Formula  Symmetry  Theory  Volume [Å³/atom]
In3GaAlSb5  R3m, #160  PET-OMAD-S (machine-learned potential)  32.2
LuGaAl2O6  R3m  MACE-MPA-0 (machine-learned potential)  10.7